| Formula | Space group | Case | Theory | Remark | Result |
|---|---|---|---|---|---|
| TaPtSe4 | P-3m1 | Cr substituting for Pt, 1 in 4 | rev-vdW-DF2 | - | near-Fermi-level density of states (DOS, window half-width ≈ 0.4 eV) 0.458 states/eV per atom; spin polarization near EF 12.80 %; M_tot per cell 2.554 μ_B; maximum spin magnetic moment on a single atom 2.685 μ_B |
| AuAg | - | (11-20) film, about 9 Å thick ({110} on the underlying cubic axes), with Hg for the outermost Ag | PBEsol | - | electron work function 4.58 eV |
| TaNb3Ru4 | Cmmm | - | PET-MAD-S 1.6 (machine-learned potential) | - | bulk modulus B 205 GPa |
| SnSi2CGe2 | P1 | Bi at the Sn position (next to 2 C and 2 Ge), substituted fraction x = 1/6 | RPBE | doubtful: it includes the strain energy of another functional's geometry | energy of substitution -0.02 eV |
| tungsten oxide WO2 | - | thin film exposing the (110) face, thickness t ≈ 10 Å | PBE | - | electron work function 4.83 eV |
| A-type Lu2O3(0001) surface | P-3m1 | t_film = 11.4 Å | PBEsol | - | mean nearest-neighbour distance 2.221 Å; distance between the top and bottom atomic planes of the slab 9.885 Å; minimum distance between any two atoms 2.144 Å |
| SnGe2O6 | C2 | - | rSCAN | doubtful | hole effective mass (harmonic mean over directions) 2.239 m_0 |
| CaLi2GeSO3 | Cm | Sb at the Ge position, substituted fraction x = 1/4 | PBEsol | - | a-axis length 6.965 Å; cell length b 7.065 Å; unit-cell parameter c 5.333 Å; average of the 3 shortest interatomic distances from the doping site 1.973 Å; lattice volume change on a per-atom basis 3.475 % |